First-principles data

Cd$_{4}$ZnHgS$_{6}$ (P1) by PBEsol -> cell volume per atom 23.9 Å³ per atom
MgZn$_{5}$Se$_{2}$Te$_{4}$ (P3m1) by PBEsol -> cell volume per atom 26.9 Å³ per atom
Au$_{5}$Ag$_{4}$Sb (P3m1) by SOGGA -> cell volume per atom 19.5 Å³ per atom
Cu$_{3}$PO$_{4}$ (P$\bar{3}$m1) by r2SCAN+D3(BJ) -> cell volume per atom 11.0 Å³ per atom
GaAl$_{4}$N$_{2}$P$_{3}$ (R3m), -1.6% biaxial strain in the (10-10) plane by r2SCAN -> cell volume per atom 16.0 Å³ per atom
LaNi2Al2 (P4/nmm) by SevenNet-0 (machine-learned potential) -> cell volume per atom 17.8 Å³ per atom
Pt$_{4}$MgGa$_{5}$ (Cm), +2% uniaxial strain along [001] by PBEsol -> cell volume per atom 16.5 Å³ per atom
SnCd4Se4Te (R3m), +0.8% biaxial strain in the (0001) plane by PBEsol -> cell volume per atom 24.1 Å³ per atom
ordered Ga$_{0.6}$Al$_{0.4}$P$_{0.8}$As$_{0.2}$ (R3m), +1% biaxial strain in the (0001) plane by r2SCAN -> cell volume per atom 21.1 Å³ per atom
Cu$_{5}$AuAg$_{2}$In$_{6}$Sn$_{2}$ (Fmm2), -1.2% biaxial strain in the (010) plane by PBEsol -> cell volume per atom 18.4 Å³ per atom
ordered ZnSe$_{0.5}$S$_{0.5}$ (P$\bar{4}$m2) by MACE-MPA-0 (machine-learned potential) -> cell volume per atom 21.9 Å³ per atom
ordered Zr$_{0.75}$Ti$_{0.25}$O$_{2}$ (P$\bar{4}$3m), -1.2% biaxial strain in the (001) plane by HSE06 -> cell volume per atom 10.7 Å³ per atom